DFT results

Within PBE0-D3(BJ), the gas-phase reaction Nb(tBu)F4 → NbF4 + tBu (remark: not checked against measurements) is found to have a DH_298 (bond dissociation enthalpy) of 183.9 kJ/mol and a ΔrS(298 K, 1 bar) of 181 J/(mol K). Within r2SCAN-D4//PBE0-D3(BJ), the gas-phase reaction TaF4(OH) → TaF4 + OH (remark: not checked against measurements) is found to have a DH_298 (bond dissociation enthalpy) of 480.1 kJ/mol. Within ωB97M(2)//PBE0-D3(BJ), the gas-phase reaction SiH3(dmae) → SiH3 + dmae (dmae: 2-dimethylaminoethoxo) (remark: not checked against measurements) is found to have a DH_298 (bond dissociation enthalpy) of 466.4 kJ/mol. Within CCSD(T)//PBE0-D3(BJ), the gas-phase reaction WCp(CO)2(NO) → W(CO)2(NO) + Cp (remark: not checked against measurements; a large T1 diagnostic) is found to have a DH_298 (bond dissociation enthalpy) of 566.9 kJ/mol. the gas-phase reaction Ir(acac)(CO)2 → Ir(acac)(CO) + CO (acac: acetylacetonato) was studied in ωB97M-V//PBE0-D3(BJ) (remark: not checked against measurements), where its DH_298 (bond dissociation enthalpy) equals 273.8 kJ/mol, its Gibbs free energy of reaction at 298 K and 1 bar equals 225 kJ/mol, its Gibbs free energy of reaction at 500 K and 1 bar equals 191 kJ/mol and its Gibbs free energy of reaction at 700 K and 1 bar equals 157 kJ/mol. Within r2SCAN-D4//PBE0-D3(BJ), the gas-phase reaction GeCl3(Me-amd) → GeCl2(Me-amd) + Cl (Me-amd: N,N'-dimethylacetamidinato) is found to have a DH_298 (bond dissociation enthalpy) of 356.5 kJ/mol. Within ωB97M-V//PBE0-D3(BJ), the gas-phase reaction BH3(PH3) → BH3 + PH3 (remark: this method missed its lab check) is found to have a DH_298 (bond dissociation enthalpy) of 94.4 kJ/mol, a Gibbs free energy of reaction at 298 K and 1 bar of 53 kJ/mol, a Gibbs free energy of reaction at 500 K and 1 bar of 25 kJ/mol and a Gibbs free energy of reaction at 700 K and 1 bar of -3 kJ/mol. Within ωB97M(2)//PBE0-D3(BJ), the gas-phase reaction PMe2(NHMe) → PMe2 + NHMe (remark: not checked against measurements) is found to have a DH_298 (bond dissociation enthalpy) of 322.7 kJ/mol. Within PBE0-D3(BJ), the gas-phase reaction Ba(MeCp)2 → Ba(MeCp) + MeCp (remark: not checked against measurements) is found to have a DH_298 (bond dissociation enthalpy) of 349.8 kJ/mol and a ΔrS(298 K, 1 bar) of 187 J/(mol K). the gas-phase reaction InH2(NH2) → InH2 + NH2 was studied in r2SCAN-D4//PBE0-D3(BJ) (remark: not checked against measurements), where its DH_298 (bond dissociation enthalpy) equals 305.1 kJ/mol. Within r2SCAN-D4//PBE0-D3(BJ), the gas-phase reaction InF3(OMe2) → InF3 + Me2O (remark: this method missed its lab check) is found to have a DH_298 (bond dissociation enthalpy) of 112.2 kJ/mol. the gas-phase reaction BCl(OH)2 → B(OH)2 + Cl was studied in CCSD(T)//PBE0-D3(BJ) (remark: not checked against measurements), where its DH_298 (bond dissociation enthalpy) equals 503.5 kJ/mol. Within r2SCAN-D4//PBE0-D3(BJ), the gas-phase reaction Sb(OH) → Sb + OH (remark: not checked against measurements) is found to have a DH_298 (bond dissociation enthalpy) of 299.4 kJ/mol. Within CCSD(T)//PBE0-D3(BJ), the gas-phase reaction TiF(OMe)3 → Ti(OMe)3 + F is found to have a DH_298 (bond dissociation enthalpy) of 564.6 kJ/mol. the gas-phase reaction MoCp2H2 → MoCpH2 + Cp was studied in ωB97M-V//PBE0-D3(BJ) (remark: not checked against measurements; unsure, as CCSD(T) disagrees; a ground state's spin is unsure), where its DH_298 (bond dissociation enthalpy) equals 484.6 kJ/mol, its Gibbs free energy of reaction at 298 K and 1 bar equals 407 kJ/mol, its Gibbs free energy of reaction at 500 K and 1 bar equals 355 kJ/mol and its Gibbs free energy of reaction at 700 K and 1 bar equals 303 kJ/mol. the gas-phase reaction WCl2(OH)4 → WCl2(OH)3 + OH was studied in ωB97M(2)//PBE0-D3(BJ) (remark: not checked against measurements), where its DH_298 (bond dissociation enthalpy) equals 312.8 kJ/mol. the gas-phase reaction WCl3(NMe2)3 → WCl2(NMe2)3 + Cl was studied in ωB97M(2)//PBE0-D3(BJ) (remark: the functionals disagree widely), where its DH_298 (bond dissociation enthalpy) equals 290.2 kJ/mol. the gas-phase reaction Ga(iBu)Cl2 → GaCl2 + iBu was studied in CCSD(T)//PBE0-D3(BJ) (remark: not checked against measurements), where its DH_298 (bond dissociation enthalpy) equals 312.5 kJ/mol. the gas-phase reaction NbF4(NEtMe) → NbF4 + NEtMe was studied in r2SCAN-D4//PBE0-D3(BJ) (remark: not checked against measurements), where its DH_298 (bond dissociation enthalpy) equals 298.0 kJ/mol. the gas-phase reaction TaBr2 → TaBr + Br was studied in r2SCAN-D4//PBE0-D3(BJ) (remark: a ground state's spin is unsure; spin-orbit coupling is treated only roughly), where its DH_298 (bond dissociation enthalpy) equals 467.0 kJ/mol. Within PBE0-D3(BJ), the gas-phase reaction Re(SiH3)(CO)5 → Re(CO)5 + SiH3 (remark: not checked against measurements) is found to have a DH_298 (bond dissociation enthalpy) of 275.8 kJ/mol and a ΔrS(298 K, 1 bar) of 166 J/(mol K). the gas-phase reaction SiMe2(NMe2)2 → SiMe(NMe2)2 + Me was studied in ωB97M(2)//PBE0-D3(BJ), where its DH_298 (bond dissociation enthalpy) equals 390.3 kJ/mol. Within r2SCAN-D4//PBE0-D3(BJ), the gas-phase reaction SrF2 → SrF + F (remark: not checked against measurements) is found to have a DH_298 (bond dissociation enthalpy) of 571.2 kJ/mol. the gas-phase reaction V(NtBu)(OtBu)3 → V(NtBu)(OtBu)2 + OtBu was studied in PBE0-D3(BJ) (remark: not checked against measurements), where its DH_298 (bond dissociation enthalpy) equals 339.5 kJ/mol and its ΔrS(298 K, 1 bar) equals 227 J/(mol K).